Simulation summary

CsAs$_3$O$_8$ (space group C2/c), holes | r2SCAN + SOC | highest power factor over relaxation time (300 K) 6.3 ×10¹⁰ W/(m K² s) | highest power factor over relaxation time (600 K) 8.5 ×10¹⁰ W/(m K² s) | highest power factor over relaxation time (900 K) 8.4 ×10¹⁰ W/(m K² s)
SbN$_2$F$_5$ (space group Immm), holes | r2SCAN + SOC (remark: The holes are so heavy that they may hop rather than move in bands, which the calculation assumes) | highest power factor over relaxation time (300 K) 14 ×10¹⁰ W/(m K² s) | highest power factor over relaxation time (600 K) 12 ×10¹⁰ W/(m K² s) | highest power factor over relaxation time (900 K) 9.2 ×10¹⁰ W/(m K² s)
defect chalcopyrite HgAl$_2$Se$_4$, holes | HSE06 + SOC | highest power factor over relaxation time (300 K) 20 ×10¹⁰ W/(m K² s) | highest power factor over relaxation time (600 K) 40 ×10¹⁰ W/(m K² s) | highest power factor over relaxation time (900 K) 47 ×10¹⁰ W/(m K² s)
CsAu3Se2 (space group P-3m1), holes | r2SCAN + SOC | highest power factor over relaxation time (300 K) 6.4 ×10¹⁰ W/(m K² s) | highest power factor over relaxation time (600 K) 19 ×10¹⁰ W/(m K² s) | highest power factor over relaxation time (900 K) 32 ×10¹⁰ W/(m K² s)
ZrSe$_5$ (space group Cmcm), holes | r2SCAN + SOC (remark: The undoped crystal's own electrons and holes change the coefficient by 10 μV/K or more up to 10¹⁸ per cm³ at 300 K, up to 10¹⁹ at 600 K and up to 10²⁰ at 900 K, and the second set's often at heavier doping and lower temperature too. Those values, of which some even have their sign reversed, hang on the gap, and on giving electrons and holes the same relaxation time. r2SCAN usually makes a gap too narrow. HSE06 gives these bands a gap of 0.19 eV) | highest power factor over relaxation time (with a coefficient of at least 100 microvolt per K, 600 K) 19 ×10¹⁰ W/(m K² s) | highest power factor over relaxation time (with a coefficient of at least 100 microvolt per K, 900 K) 35 ×10¹⁰ W/(m K² s)
Ca$_4$BiSbO (space group I4mm), free carriers (electrons) | HSE06 + SOC | highest power factor over relaxation time (300 K) 4.3 ×10¹⁰ W/(m K² s) | highest power factor over relaxation time (600 K) 15 ×10¹⁰ W/(m K² s) | highest power factor over relaxation time (900 K) 30 ×10¹⁰ W/(m K² s)
AgScSnS4 (space group Imma), electrons | r2SCAN + SOC (remark: The undoped crystal's own electrons and holes change the coefficient by 10 μV/K or more up to 10¹⁸ per cm³ at 600 K and up to 10¹⁹ at 900 K, and the second set's often at heavier doping and lower temperature too. Those values hang on the gap, and on giving electrons and holes the same relaxation time. r2SCAN usually makes a gap too narrow. HSE06 gives these bands a gap of 0.92 eV) | highest power factor over relaxation time (300 K) 3.7 ×10¹⁰ W/(m K² s) | highest power factor over relaxation time (600 K) 14 ×10¹⁰ W/(m K² s) | highest power factor over relaxation time (900 K) 28 ×10¹⁰ W/(m K² s)
NdZnAsO (space group P4/nmm), electrons | hybrid DFT (HSE06) | highest power factor over relaxation time (with a coefficient of at least 100 microvolt per K, 300 K) 6.6 ×10¹⁰ W/(m K² s) | highest power factor over relaxation time (with a coefficient of at least 100 microvolt per K, 600 K) 34 ×10¹⁰ W/(m K² s) | highest power factor over relaxation time (with a coefficient of at least 100 microvolt per K, 900 K) 72 ×10¹⁰ W/(m K² s)
Ba$_3$Y$_2$WO$_9$ (space group P$\bar{3}$m1), free carriers (electrons) | r2SCAN + SOC | highest power factor over relaxation time (300 K) 24 ×10¹⁰ W/(m K² s) | highest power factor over relaxation time (600 K) 36 ×10¹⁰ W/(m K² s) | highest power factor over relaxation time (900 K) 39 ×10¹⁰ W/(m K² s)
K$_3$B$_6$O$_{10}$Cl (space group R3m), free carriers (electrons) | r2SCAN + SOC | highest power factor over relaxation time (300 K) 3.1 ×10¹⁰ W/(m K² s) | highest power factor over relaxation time (600 K) 8.4 ×10¹⁰ W/(m K² s) | highest power factor over relaxation time (900 K) 15 ×10¹⁰ W/(m K² s)
TeSe$_3$O (space group P1), free carriers (electrons) | r2SCAN + SOC | highest power factor over relaxation time (300 K) 13 ×10¹⁰ W/(m K² s) | highest power factor over relaxation time (600 K) 24 ×10¹⁰ W/(m K² s) | highest power factor over relaxation time (900 K) 26 ×10¹⁰ W/(m K² s)
BaGe$_2$As$_2$ (space group P4$_2$mc), holes | r2SCAN + SOC (remark: The undoped crystal's own electrons and holes change the coefficient by 10 μV/K or more up to 10¹⁸ per cm³ at 600 K and up to 10¹⁹ at 900 K, and the second set's often at heavier doping and lower temperature too. Those values hang on the gap, and on giving electrons and holes the same relaxation time. r2SCAN usually makes a gap too narrow. HSE06 gives these bands a gap of 0.69 eV) | highest power factor over relaxation time (300 K) 2.1 ×10¹⁰ W/(m K² s) | highest power factor over relaxation time (600 K) 5.6 ×10¹⁰ W/(m K² s) | highest power factor over relaxation time (900 K) 9.6 ×10¹⁰ W/(m K² s)